Simulation summary

formula  space group  system  theory  remark  result
the aqueous cleavage of the Si-Si bond of SiH2(OH)-SiH3 (a cluster model of silicon) by NH2O⁻  -  3 further explicit waters, etchant at 1 mol/L, associative path  r2SCAN-D4/SMD//B3LYP-D4  this method missed its lab check; the change with temperature is unreliable  log10(k_Eyring/s⁻¹) per bond at 80 °C with 1 mol/L etchant 6.9
clean Ta(110) surface  -  band of the bend of CH bonded to two C and Ru (the 5th highest in wavenumber of 6 such; 2 modes per cell) at the reacting site after the step RuCp2 → Ru(C5H5)* + C5H5*, 1.2 nm² cell  PBEsol  such values missed their lab check in r2SCAN+rVV10; the product may have lower forms  mean harmonic wavenumber weighted by IR intensity 849 1/cm
monoclinic ZrO2  P21/c  Nb on Zr's site next to interstitial F, charge -1, spin 1/2, about C1 symmetry, nucleus: O with 1 Nb at 1.99 Å and 2 Zr at 2.07 to 2.08 Å, 1.99 Å from the atom with the most spin  PBEsol on HSE06 geometries  -  ¹⁷O Fermi contact term 3.86 MHz; A_dip(¹⁷O) (A∥ = A_iso + 2A_dip) -3.62 MHz; eQV_zz/h at the ¹⁷O nucleus 2.07 MHz; Voronoi atomic spin population ρ 0.035 electrons
transition state of the gas-phase abstraction MoH2(EtCp)2 + H → MoH2(cyclo[C(CHCH3)CHCHCHCH])(EtCp) + H2  -  doublet path  ωB97X-D3(BJ)  -  length of the breaking C–H bond 1.32 Å; C-H Mayer bond order (breaking bond) 0.49; H–H bond-forming distance 0.96 Å; Mayer bond order (MBO) of the H–H bond being formed 0.49
surface reaction Si₃H₈(ad) → SiH₃SiH₂(ad) + SiH₃(ad) on Si-terminated TaSi₂(101̄2) after deposition of 11.8 Si atoms/nm²  -  1.53 nm² cell  r2SCAN+rVV10//rev-vdW-DF2  the same calculation in rev-vdW-DF2 missed its lab check on clean surfaces' barriers  activation barrier relative to the adsorbed reactant 1.00 eV; transition-state energy relative to the separately adsorbed products 2.66 eV; TS energy vs. gas-phase reactant 0.39 eV
formation of AlCl₂* and Cl* from AlCl₃* on the Al/Co-terminated CoAl(110) slab with PF₃ preadsorbed at a surface density of 3.3 nm⁻²  -  0.91 nm² cell  optB88-vdW//rev-vdW-DF2  the same calculation in rev-vdW-DF2 missed its lab check on clean surfaces' barriers; further bonds break past the saddle  activation barrier relative to the adsorbed reactant 0.39 eV; TS energy vs. gas-phase reactant -1.53 eV; TS energy shift, covered minus clean surface, gas-referenced -0.01 eV
amorphous In-Zn mixed oxide with a molar In-to-Zn ratio of 5:1  -  In atom (neighbours O at 2.06, 2.06, 2.17 and 2.17 Å; H at 1.87 Å; nearest metal Zn at 3.07 Å; 1.87 Å from the defect) at interstitial H (charge -1; as H on metal; nearest metals In at 1.9 Å, In at 2.0 Å, In at 2.8 Å, Zn at 3.0 Å and In at 3.2 Å)  r2SCAN  not checked against measurements; a learned potential made the glass; usually not the lowest form at this charge; includes a lasting rearrangement of the glass; without the cell's charged background, about 0.2 eV higher per unit of positive charge; with the core hole its sign may differ  In 1s XPS binding energy shift (initial-state approximation) referenced to the mean of all In sites in the defect-free film -0.07 eV; initial-state In 1s core-level shift (CLS) from the same atom's binding energy in the pristine structure 0.08 eV
an isolated pair of neutral Lu and Re atoms  -  lowest electronic state found, relative to the separate atoms  scalar-relativistic CCSD(T)  not checked against measurements; lacks spin-orbit coupling, which matters here; less sure, as one determinant describes the pair poorly  interatomic potential at 2 Å 0.113 eV; interatomic potential at 2.2 Å -1.130 eV
gaseous NiCl2(tmeda)  -  name: dichloro(tetramethylethylenediamine)nickel  binary-encounter-Bethe (BEB) theory on G0W0 levels//ωB97X-D3(BJ)  not checked against measurements  electron-impact total ionization cross section (TICS) at 70 eV 31.5 Å²; electron-impact total ionization cross section (TICS) at 100 eV 31.1 Å²; electron-impact total ionization cross section (TICS) at 200 eV 25.5 Å²; electron-impact total ionization cross section (TICS) at 500 eV 15.4 Å²; electron-impact total ionization cross section (TICS) at 1000 eV 9.51 Å²
ClF₃ adsorbed on H-terminated Si(110), with one H on each top Si atom  -  coverage 0.80 per nm², intact  ωB97M-V//r2SCAN+rVV10  not checked against measurements; at best metastable, as a reacted form is lower in r2SCAN+rVV10  energy of adsorption, negative when adsorption is favorable -0.07 eV
amorphous In-Zn oxide (In:Zn = 1:1)  -  Zn atom (bonded to 4 O at 1.94 to 2.00 Å), defect-free, quenched sample 6  r2SCAN with semicore states  such values missed their lab check; a learned potential made the glass  ⁶⁷Zn quadrupolar coupling constant C_Q 29.1 MHz
α-cristobalite SiO2(101) with 4.9 single silanols per nm²  -  band of the O-H stretch of hydrogen-bonded OH2 bonded to Mg (one mode per cell) at the reacting site before the step Mg-O-H* + Hf(NMe2)4 → Mg-O-Hf(NMe2)3* + HNMe2 (earlier: MgCp2 binds at O-H and loses Cp as CpH, then H2O replaces the grafted group's Cp with OH, releasing CpH), 1.6 nm² cell  rev-vdW-DF2  not checked against measurements; other bonds also changed, which the equation doesn't show  I_IR per cell (E ⊥ surface) 210 km/mol
amorphous Ta₂O₅ with 4.7 OH groups/nm²  -  O atom (bonded to Mo, and to Ta of the surface) of intact adsorbed MoO2Cl2, coverage 0.79 per nm²  PBEsol ΔSCF on r2SCAN+rVV10 geometries  its lab check passed, but had no case like this; one small patch, and a learned potential made the glass; the surface is metastable, as it has a lower form  E_B(O 1s) (adsorbate-free surface E_vac = 0, calibrated to one experimental line) 535.71 eV; XPS chemical shift of O 1s from the substrate component 0.37 eV
unsupported (0001) nanosheet of 7 cation layers taken from the wurtzite polymorph of ZnO (P6_3mc)  -  2×2 cell, with 2 × (OH⁻ added on the positive face and H⁺ added on the negative face), doped with 1 In for Zn and 1 N for O per 36 Å² cell, dopants in the outermost cation layer at the polarization's positive face  PBEsol on r2SCAN+rVV10 geometries  not checked against measurements; sensitive to the arrangement of H  change in the vacuum level difference across the slab relative to the undoped slab (positively polarised face minus negatively polarised face) 1.24 eV
pristine Ru(0001) after an uptake of 5.3 O atoms nm⁻²  -  recoil ejection of O from the surface, kick along the outward normal to the O atom, which has 3 O-Ru bonds to the surface and is outermost, 0.76 nm² cell at 0 K, one trajectory after a recoil of 5.67 eV  r2SCAN molecular dynamics  -  magnetic moment from the spin density inside the O's atomic spheres at a simulation time of 6.82 fs 0.00 μ_B; magnetic moment from the spin density inside the O's atomic spheres at a simulation time of 15.82 fs 0.95 μ_B; magnetic moment from the spin density inside the O's atomic spheres at a simulation time of 29.09 fs 1.24 μ_B; magnetic moment from the spin density inside the O's atomic spheres at a simulation time of 43.62 fs 1.38 μ_B; magnetic moment from the spin density inside the O's atomic spheres at a simulation time of 64.62 fs 1.45 μ_B
amorphous InGaZnO4 with 6.9 OH per nm²  -  band of the Ga-O stretch of OH bonded to Ga (the higher in wavenumber of 2 such; one mode per cell) at the reacting site before the step O-H* + AlMe3 → O-AlMe2* + CH4, 1.2 nm² cell  r2SCAN+rVV10  such values missed their lab check in r2SCAN+rVV10; one small patch, and a learned potential made the glass  ω_harm 683 1/cm; harmonic wavenumber after deuteration (H → D) 669 1/cm
clean monoclinic HfO₂(1̄11) slab  -  Cl atom (bonded to Cl) of intact adsorbed Cl2, coverage 0.76 per nm²  PBEsol ΔSCF on r2SCAN+rVV10 geometries  not checked against measurements; at best metastable, as a reacted form is lower; less sure, as electrons probably drifted into a level that the hole pulls down  Cl 2p3/2 core-electron binding energy shift (ΔCEBE) relative to Cl bound to Cl in an isolated Cl₂ molecule -2.74 eV
Ni₂Si  Pnma, no. 62  Co2Si-type structure, axes b < a < c, in tension along [001], other stresses relaxed  r2SCAN  -  σ_true (tension, ε = 15%) 15.0 GPa; σ_true (tension, ε = 17.5%) 16.0 GPa; σ_true (tension, ε = 18.3%) 16.1 GPa; σ_true (tension, ε = 18.8%) 16.2 GPa; σ_true (tension, ε = 19.1%) 16.0 GPa
the reaction MoOF4* → MoOF3* + F* on Mo(110) precovered with 3.6 C2H5 per nm²  -  1.12 nm² cell  optB88-vdW//rev-vdW-DF2  the same calculation in rev-vdW-DF2 missed its lab check on clean surfaces' barriers; the layer rearranges into a higher form than its reference, and a lower one may exist; it may split as it lands; the barrier may be too high, as the path starts above the reactants' lowest state  activation barrier relative to the adsorbed reactant 0.55 eV
α-Al₂O₃  R3̄c, no. 167  substitutional S on the O site (S_O), with the pure elements as reservoirs  HSE06  not checked against measurements  ΔE_f(q = +4) with the Fermi energy at the VBM -1.46 eV
gas-phase dissociative ionization e⁻ + VCl3(NHtBu) → VCl2(NHtBu)⁺ + Cl + 2 e⁻  -  -  PBE0-D3(BJ)//ωB97X-D3(BJ)  not checked against measurements  thermochemical onset at 0 K 11.19 eV
Cu  Fm3̄m, no. 225  atomic iodine adsorbed on the (100) surface, unreconstructed, with the step along [011], on the vicinal (9 -1 1) surface with terraces 11.4 Å wide, one I per 7.6 Å of step, with I at the step, bonded to 2 Cu of the terrace, 1 Cu of the step's edge and 2 Cu of the step's foot  RPBE on rescaled PBEsol geometries  not checked against measurements  ΔE vs. lowest-energy terrace site 0.19 eV
polar orthorhombic (Pca21) Hf0.5Zr0.5O2 with Ca on 3.12% of the cation sites, compensating vacancies on 1.56% of the O sites and uncompensated vacancies on 1.56% of the O sites  -  stress-free, one quasi-random Zr16Hf15CaO62 cell, single domain, axis 1 the long one and 3 along the polarization as counted from fluorite  PBEsol  not checked against measurements  piezoelectric tensor element e33 -1.05 C/m²; piezoelectric tensor element e31 -0.94 C/m²; piezoelectric tensor element e32 -1.19 C/m²; piezoelectric tensor element e15 -0.01 C/m²; piezoelectric tensor element e24 0.84 C/m²
zinc-blende GaAs  F4̄3m, no. 216  vacancy-Be pair (Vac_As–Be_Ga), charge -1, spin 1/2, about Cs symmetry, nucleus: Ga with 4 As at 2.45 to 2.46 Å, 4.14 Å from the atom with the most spin  PBEsol on HSE06 geometries  this charge is never the stable one  Voronoi atomic spin population ρ 0.025 electrons
the reaction MoI2* + H* → MoI* + HI* on Si-terminated Mo5Si3(110)  -  -  r2SCAN+rVV10//rev-vdW-DF2  this method puts whole depositions too far uphill  ΔE of reaction with adsorbates at infinite separation 2.72 eV
fluorinated bixbyite In₂O₃(111) with 3.4 F/nm²  -  ligand transfer F* + Al(C2H5)3 → C2H5* + AlF(C2H5)2, which hands C2H5 to a top In atom (originally bonded to 3 O and 3 F), 1.78 nm² cell  RPBE//r2SCAN+rVV10  not checked against measurements  ΔE_rxn (separated reactants → separated products) 0.10 eV; ΔE from separated reactants to adsorbed products, prior to desorption -0.44 eV; energy change on desorption of the gaseous product 0.54 eV
TiSi  Pnma, no. 62  vacancy-mediated Ca diffusion, on Si's site, paired with a vacancy of Si, axes b < c < a, rich limits set by the pure elements or spontaneous vacancies, ignoring other compounds  optB86b-vdW on r2SCAN geometries  the same calculation in r2SCAN missed its lab check; diffusion in real samples may be far faster  activation energy of diffusion with equilibrium vacancies, Ti-rich 2.38 eV; activation energy of diffusion with equilibrium vacancies, Si-rich 3.93 eV
near-interface Ga dangling bond with three N back-bonds at Si₃N₄ on both polar faces of Al₀.₂₅Ga₀.₇₅N  -  0.6 Å into the Al0.25Ga0.75N from interface 1, the metal face, (0001), of Al0.25Ga0.75N against Si3N4, total charge 0, reaction: Ga• + HF → Ga-F + H  HISS  one path at one site in one model; a carrier stays in the bands, so the reacting atoms have another charge; not checked against measurements  E(separated products) − E(separated reactants) -0.38 eV
missing oxygen atom with 2 added hydrogen atoms near the Al₀.₂₅Ga₀.₇₅N(0001)/Al₂O₃ interface  -  0.8 Å into the amorphous Al2O3 from interface 1, the Ga face, (0001), of Al0.25Ga0.75N against Al2O3  r2SCAN  one site in one model; this method missed its lab check  gallium-hydrogen bond length, charge state +2 1.688 Å; harmonic ν(Ga-H) at charge state +2 1539 1/cm; anharmonic Ga-H stretch wavenumber, charge state +2 1536 1/cm; harmonic ν(Ga-D) at q = +2 1096 1/cm; anharmonic fundamental Ga–²H stretch wavenumber, charge state +2 1095 1/cm
a shorted capacitor of wurtzite Ga0.67Sc0.33N (0001) between Si-ended CoSi2(111) electrodes  -  8 cation planes thick, ordered alloy with zigzag chains of the rarer cation, fluorite-type CoSi2 strained to fit the film, abrupt single-domain model  PBEsol on r2SCAN+rVV10 geometries  the same calculation in HSE06 missed its lab check  electron SBH at the interface on the tail side of the polarization vector 0.66 eV; electron Schottky barrier height with polarization pointing toward the interface 1.22 eV; hole SBH at the interface on the tail side of the polarization vector 2.39 eV; depth of the valence-band maximum below the electrode Fermi level (P toward the interface) 1.83 eV
Rh(CH₂CHCH₂)₃(a) → Rh(CH₂CHCH₂)₂(CH₂CHCH)(a) + H(a) on the Rh(211) surface with a preadsorbed hydrogen density of 11.2 atoms/nm²  -  1.78 nm² cell  harmonic transition-state theory on optB88-vdW//rev-vdW-DF2  the same calculation in rev-vdW-DF2 missed its lab check on clean surfaces' barriers; any barrier to entering the layer is left out; only an estimate, as no saddle converged; may be too fast, as any rise to the separated fragments isn't counted  log10 of the reactive uptake coefficient at 300 °C, excluding site blocking by the layer 0.0
Ni3Sn4  C2/m  (011) top surface, current in that plane and perpendicular to [01-1], single crystal with fully diffuse surfaces  r2SCAN + a Boltzmann size-effect model  not checked against measurements; its bulk resistivity comes from a calculation that missed its lab check  295 K resistivity of a square nanowire, 5 nm × 5 nm cross-section 80.8 uOhm cm; 295 K resistivity of a square nanowire, 10 nm × 10 nm cross-section 50.9 uOhm cm; 295 K resistivity of a square nanowire, 20 nm × 20 nm cross-section 35.8 uOhm cm